At the LAK on r2SCAN geometries level, an O atom (bonded to 2 Ga and 1 Zn; 3.29 Å from the defect) at an O vacancy holding two H (charge 0; as two H on metals; the missing O was bonded to 3 Ga; nearest metals Ga at 1.8 Å, Ga at 2.1 Å, Ga at 2.2 Å, Zn at 3.4 Å and Ga at 3.5 Å) in amorphous Ga-Zn mixed oxide with a molar Ga-to-Zn ratio of 2:1 (remark: such values missed their lab check; a learned potential made the glass) shows a C_Q (e²qQ/h) of ¹⁷O of 4.98 MHz.